Calculations on Ni5CuZn4 (space group No. 123) with r²SCAN yield an interband ε2 (0.5 eV) of 48, an interband ε2 (0.75 eV) of 37, an interband ε2 (1 eV) of 33, an interband ε2 (1.25 eV) of 29, an interband ε2 (1.5 eV) of 22 and an interband ε2 (2 eV) of 15.

Calculations on La2Ir3Sn (space group R-3m) with r²SCAN yield a formation energy of -0.72 eV per atom.

With r²SCAN, we obtain for Ca5AgZn2 (space group No. 140) a mean Bader basin volume (Ca) of 18.2 Å³, a mean Bader basin volume (Ag) of 59.6 Å³ and a mean Bader basin volume (Zn) of 41.6 Å³.

With r²SCAN, we obtain for Nd2Te4O11 (space group C2/c) a nearest neighbours (Te–O) of 1.84 Å and a nearest neighbours (Nd–O) of 2.38 Å.

Calculations on TiFe4In (space group No. 216) with r²SCAN yield a net magnetic moment of 1.28 μB per atom.

Calculations on NaBa3Nd3Si6O20 (space group No. 40) with r²SCAN yield an electron density of states mass of 0.51 m_e, an effective density of conduction states at 300 K of 9e+18 per cm³, a distance to the next conduction band of 0.43 eV, a hole mass of 14 m_e, a hole density of states mass of 12 m_e and an effective density of valence states at 300 K of 1e+21 per cm³.

Calculations on EuAu (space group No. 62) with r²SCAN yield a site moments (Eu) of 6.87 μB.

Calculations on Tl2CaFeCl6 (space group No. 14) with r2SCAN+U+rVV10 yield a mean Bader basin volume (Tl) of 30.7 Å³, a mean Bader basin volume (Ca) of 12.7 Å³, a mean Bader basin volume (Fe) of 10.8 Å³ and a mean Bader basin volume (Cl) of 29.4 Å³.